r²SCAN+rVV10 on rev-vdW-DF2 geometries gives an ordered monolayer of the thiol C18H38S (R-SH → RS* + ½ H2, R = octadecyl) on pristine Cu(111) (molecular coverage 5.21 nm⁻², 2 per periodic cell) (remark: this kind of calculation missed its lab check; without the metal adatoms that real thiolates bind; such changes were mostly too negative) a change in work function on coating of -1.50 eV.